{"compound": "CaCuSn", "space_group": "P31m", "system": "neutral missing tin atom (V_Sn), 27 atoms per supercell, pure elements as reference", "method": "optPBE-vdW", "remark": "doubtful: it includes the strain energy of another functional's geometry", "formation energy [eV]": 1.63}
{"compound": "Sc3RhZn8", "space_group": "Cm", "system": "neutral missing scandium atom (V_Sc) (next to 3 Rh, 1 Sc and 12 Zn), 36 atoms per supercell, pure elements as reference", "method": "r²SCAN", "formation energy [eV]": 3.34}
{"compound": "YNi2In", "space_group": "P63/mmc", "system": "neutral missing nickel atom (V_Ni), 32 atoms per supercell, pure elements as reference", "method": "r²SCAN", "formation energy [eV]": 0.53}
{"compound": "Rb2CaZn2S4", "space_group": "C2/m", "system": "neutral missing sulfur atom (V_S) (3-fold site), 36 atoms per supercell, pure elements as reference", "method": "PBEsol", "formation energy [eV]": 3.22}
{"compound": "RuPt4", "space_group": "I4/m", "system": "neutral missing platinum atom (V_Pt), in the platinum-rich limit, using a cell of 30 atoms", "method": "r2SCAN+SOC", "remark": "doubtful: it includes the strain energy of another functional's geometry", "formation energy [eV]": 1.03}
{"compound": "Mo2Ru3Si3Ge2", "space_group": "P2/m", "system": "neutral Ru vacancy (next to 2 Ge, 2 Mo, 4 Ru and 6 Si), 30-atom cell, from the pure elements", "method": "r2SCAN+SOC", "remark": "doubtful: it includes the strain energy of another functional's geometry", "formation energy [eV]": 1.73}
{"compound": "Mo6PtAg", "space_group": "Pm-3", "system": "neutral silver on the platinum site (Ag_Pt), 32 atoms per supercell, pure elements as reference", "method": "WC", "remark": "doubtful: it includes the strain energy of another functional's geometry", "formation energy [eV]": 2.04}
{"compound": "CsGeBrI2", "space_group": "P1", "system": "neutral iodine on the germanium site (I_Ge), 30 atoms per supercell, pure elements as reference", "method": "PBEsol", "remark": "doubtful", "formation energy [eV]": 1.19}
{"compound": "Mg2Ni3In3", "space_group": "P63/mcm", "system": "neutral magnesium self-interstitial (Mg_i), 32 atoms per supercell, pure elements as reference", "method": "HSE06", "remark": "doubtful: it includes the strain energy of another functional's geometry", "formation energy [eV]": 0.36}
{"compound": "PtNi6AgAl8", "space_group": "Cmmm", "system": "neutral Ni vacancy (site 2 of 3), 32-atom cell, from the pure elements", "method": "HSE06", "remark": "doubtful: it includes the strain energy of another functional's geometry", "formation energy [eV]": 1.14}
{"compound": "K4Ag2SbBi", "space_group": "Amm2", "system": "neutral missing potassium atom (V_K) (site 2 of 2), 32 atoms per supercell, pure elements as reference", "method": "MS1", "remark": "doubtful: it includes the strain energy of another functional's geometry", "formation energy [eV]": 1.61}
{"compound": "FrCuCl3", "space_group": "C2/c", "system": "neutral Fr vacancy, 30-atom cell, from the pure elements", "method": "HSE06", "remark": "doubtful: it includes the strain energy of another functional's geometry", "formation energy [eV]": 5.58}
{"compound": "SrLaTi2O6", "space_group": "I-42m", "system": "neutral lanthanum on the strontium site (La_Sr), 40 atoms per supercell, pure elements as reference", "method": "OFR2", "remark": "doubtful: it includes the strain energy of another functional's geometry", "formation energy [eV]": -0.27}
{"compound": "Y5IrZn4", "space_group": "P4/mmm", "system": "neutral iridium on the zinc site (Ir_Zn) (14-fold site), 40 atoms per supercell, pure elements as reference", "method": "vdW-DF2", "remark": "doubtful: it includes the strain energy of another functional's geometry", "formation energy [eV]": -1.65}
{"compound": "Ti2Mo2C3", "space_group": "R-3m", "system": "neutral missing titanium atom (V_Ti), 28 atoms per supercell, pure elements as reference", "method": "HSE06", "remark": "doubtful: it includes the strain energy of another functional's geometry", "formation energy [eV]": 7.95}
{"compound": "Lu5Ge3C", "space_group": "P63/mcm", "system": "neutral missing carbon atom (V_C), 36 atoms per supercell, pure elements as reference", "method": "r²SCAN", "formation energy [eV]": -0.43}